First-principles data

* KBa3IrO6 (R-3c): HSE06 theoretical band gap 1.58 eV